Within r2SCAN, a CoNi7Si8(01-1) slab (space group P-1, No. 2) (terminated by Si over Ni, Ni, Si, Ni, Si, Si and Ni and, on the other side, terminated by Ni over Si, Si and Ni) is found to have a surface energy γ̄ (mean of top and bottom surfaces) of 2.05 J/m² and a mean direction-averaged surface stress (tensile positive) of 2.2 N/m.
Within r2SCAN, an YScAl4(111) slab (space group F-43m, No. 216) (terminated by 3 Al over Sc and, on the other side, terminated by Y over Al) is found to have a surface energy γ̄ (mean of top and bottom surfaces) of 1.40 J/m² and a mean direction-averaged surface stress (tensile positive) of 2.0 N/m.
The (100) surface of Ba3BiO (space group Pm-3m) (ending in Ba2O over BaBi and, on the other side, ending in BaBi over Ba2O) was studied in r2SCAN+rVV10, where its surface energy γ̄ (mean of top and bottom surfaces) equals 0.47 J/m² and its mean direction-averaged surface stress (tensile positive) equals 0.9 N/m.
The (0001) surface of Ta6CN2 (space group P-31m) (ending in 3 Ta over C and, on the other side, ending in 2 N over 3 Ta) was studied in r2SCAN, where its surface energy γ̄ (mean of top and bottom surfaces) equals 3.02 J/m² and its mean direction-averaged surface stress (tensile positive) equals 0.1 N/m.
Within r2SCAN, a Zr4Co4Ge7(110) slab (space group I4/mmm, No. 139) (terminated by a half-occupied layer of Ge over Ge and, on the other side, terminated by a half-occupied layer of Ge over 2 Ge and Zr) is found to have a surface energy γ̄ (mean of top and bottom surfaces) of 1.72 J/m² and a mean direction-averaged surface stress (tensile positive) of 1.6 N/m.
Within r2SCAN+rVV10, an AsTeSe4(11-1) slab (space group C2/m, No. 12) (terminated by a half-occupied layer of Se over Se and AsTe and, on the other side, terminated by a half-occupied layer of Se over Se) is found to have a surface energy γ̄ (mean of top and bottom surfaces) of 0.33 J/m² and a mean direction-averaged surface stress (tensile positive) of -1.1 N/m.
Within r2SCAN, the (110) surface of Zr2Ga (space group I4/mcm) (ending in Zr over 2 Ga and, on the other side, ending in 2 Zr over Zr) is found to have a surface energy γ̄ (mean of top and bottom surfaces) of 2.00 J/m² and a mean direction-averaged surface stress (tensile positive) of 1.5 N/m.
a SrPt2Al(10-11) slab (space group R-3m, No. 166) (terminated by Sr over Pt and, on the other side, terminated by Pt over Sr) was studied in r2SCAN, where its surface energy γ̄ (mean of top and bottom surfaces) equals 1.22 J/m² and its mean direction-averaged surface stress (tensile positive) equals 1.9 N/m.
Within r2SCAN, a Mg4RhCu(110) slab (space group I422, No. 97) (terminated by a half-occupied layer of Mg over Mg) is found to have a surface energy γ̄ (mean of top and bottom surfaces) of 1.18 J/m² and a mean direction-averaged surface stress (tensile positive) of 0.6 N/m.
a CeMgGa(0001) slab (space group P-62m, No. 189) (terminated by Ce3Ga over Mg3Ga2 and, on the other side, terminated by Mg3Ga2 over Ce3Ga) was studied in r2SCAN, where its surface energy γ̄ (mean of top and bottom surfaces) equals 1.12 J/m² and its mean direction-averaged surface stress (tensile positive) equals 0.7 N/m.
Within r2SCAN, an ordered Mg0.5Zn0.5Ag(111) slab (space group Fm-3m, No. 225) (terminated by a half-occupied layer of Ag over Zn and, on the other side, terminated by a half-occupied layer of Ag over Mg) is found to have a surface energy γ̄ (mean of top and bottom surfaces) of 1.11 J/m² and a mean direction-averaged surface stress (tensile positive) of 1.1 N/m.
a Co2VAl(100) slab (space group Fm-3m, No. 225) (terminated by 2 Co over VAl and, on the other side, terminated by VAl over 2 Co) was studied in r2SCAN, where its surface energy γ̄ (mean of top and bottom surfaces) equals 3.01 J/m² and its mean direction-averaged surface stress (tensile positive) equals 2.8 N/m.
Within r2SCAN, the (113) surface of Cu2HgGeTe2S2 (space group Fmm2) (ending in Cu over S and, on the other side, ending in Te over Ge) is found to have a surface energy γ̄ (mean of top and bottom surfaces) of 0.30 J/m² and a mean direction-averaged surface stress (tensile positive) of 0.1 N/m.
Within r2SCAN+rVV10, a MgTe(210) slab (space group F-43m, No. 216) (terminated by a half-occupied layer of Mg over Te) is found to have a surface energy γ̄ (mean of top and bottom surfaces) of 0.62 J/m², a filled surface-state level above E_v of 0.39 eV and a mean direction-averaged surface stress (tensile positive) of 0.5 N/m.
Within r2SCAN, an YZn12(100) slab (space group I4/mmm, No. 139) (terminated by Zn over Zn and 4 Zn and, on the other side, terminated by YZn4 over Zn) is found to have a surface energy γ̄ (mean of top and bottom surfaces) of 1.16 J/m² and a mean direction-averaged surface stress (tensile positive) of 2.0 N/m.
an Y5Pd2In4(110) slab (space group Pbam, No. 55) (terminated by 2 In over Pd and, on the other side, terminated by In over Y) was studied in r2SCAN, where its surface energy γ̄ (mean of top and bottom surfaces) equals 1.23 J/m² and its mean direction-averaged surface stress (tensile positive) equals 0.8 N/m.
Within r2SCAN, a TaFeB(10-10) slab (space group P-62m, No. 189) (terminated by Fe over B and, on the other side, terminated by TaFeB over Fe) is found to have a surface energy γ̄ (mean of top and bottom surfaces) of 3.49 J/m² and a mean direction-averaged surface stress (tensile positive) of 3.1 N/m.
a RuRh4Al5(100) slab (space group P4/mmm, No. 123) (terminated by RuRh4 over 5 Al and, on the other side, terminated by 5 Al over RuRh4) was studied in r2SCAN, where its surface energy γ̄ (mean of top and bottom surfaces) equals 3.11 J/m² and its mean direction-averaged surface stress (tensile positive) equals 2.0 N/m.
Within r2SCAN, the (01-12) surface of Cu2NiMn3O8 (space group R-3m) (ending in half a plane of Cu over 2 O and, on the other side, ending in half a plane of Cu over Mn2O4) is found to have a surface energy γ̄ (mean of top and bottom surfaces) of 1.06 J/m² and a mean direction-averaged surface stress (tensile positive) of 0.3 N/m.
Within r2SCAN, a B2 YIn(111) slab (space group Pm-3m, No. 221) (terminated by Y over In and, on the other side, terminated by In over Y) is found to have a surface energy γ̄ (mean of top and bottom surfaces) of 1.10 J/m² and a mean direction-averaged surface stress (tensile positive) of 1.1 N/m.
Within r2SCAN, a La6Ni6P17(100) slab (space group I-43m, No. 217) (terminated by 4 P over LaP2 and, on the other side, terminated by 2 P over La4Ni4P) is found to have a surface energy γ̄ (mean of top and bottom surfaces) of 1.16 J/m² and a mean direction-averaged surface stress (tensile positive) of 1.3 N/m.
Within r2SCAN, a Sm9Ga4(110) slab (space group I4/m, No. 87) (terminated by a half-occupied layer of Ga over Sm and Sm and, on the other side, terminated by a half-occupied layer of Ga over Sm) is found to have a surface energy γ̄ (mean of top and bottom surfaces) of 1.14 J/m² and a mean direction-averaged surface stress (tensile positive) of 0.9 N/m.
The (100) surface of florenskyite (TiFeP) (terminated by Fe over P and, on the other side, terminated by Ti over Ti) was studied in r2SCAN, where its surface energy γ̄ (mean of top and bottom surfaces) equals 2.49 J/m² and its mean direction-averaged surface stress (tensile positive) equals 1.2 N/m.
Within r2SCAN+rVV10, an ordered HgGeAs1.5P0.5(110) slab (space group C2, No. 5) (terminated by As over Ge and, on the other side, terminated by Hg over As) is found to have a surface energy γ̄ (mean of top and bottom surfaces) of 0.70 J/m² and a mean direction-averaged surface stress (tensile positive) of 0.1 N/m.